Compound, Case, Method, Remark, Result
"Si0.5Ge0.5(100), with OH on each dimer's Si and H on its Ge, on alternate sides of the row, after replacing 3.3 OH per nm² by Cl", "reaction OH(surface) + 1/2 Cl2(g) → Cl(surface) + 1/2 O2(g) + 1/2 H2(g), A = 1.23 nm² per surface cell", HSE06//r²SCAN+rVV10, r2SCAN+rVV10 missed its lab check on metals; one random arrangement of the alloy, mean energy of reaction for building up this coverage from zero 1.41 eV
"initially bare Ge(100), with buckled dimers (p(2×2)), after adsorbing 6.3 H per nm²", "reaction 1/2 H2(g) → H(surface), 1.28 nm² cell", r²SCAN+rVV10, this method missed its lab check on metals, "mean energy of reaction for building up this coverage from zero -0.66 eV; avg. reaction energy, initial coverage 4.7 nm⁻², final coverage as stated -0.70 eV"
"hydroxylated rutile SnO2(110), with 4.7 terminal OH and 4.7 bridging OH per nm², after replacing 2.3 OH per nm² by F", "reaction OH(surface) + HF(g) → F(surface) + H2O(g), 1.29 nm² cell", r²SCAN+rVV10, not checked against measurements; sensitive to the slab's thickness, "mean energy of reaction for building up this coverage from zero -0.23 eV; avg. reaction energy, initial coverage 0.8 nm⁻², final coverage as stated -0.23 eV"
"nickel (100) surface, bare before adsorption, with 4.2 × 10¹⁴ H atoms/cm² adsorbed", "reaction 1/2 H2(g) → H(surface), A = 0.96 nm² per surface cell", rev-vdW-DF2//r²SCAN+rVV10, "r2SCAN+rVV10 missed its lab check; a rebuilt layer, which a real surface needn't reach; its electronic state is in doubt", "mean energy of reaction for building up this coverage from zero -0.48 eV; avg. reaction energy, initial coverage 1.0 nm⁻², final coverage as stated -0.48 eV"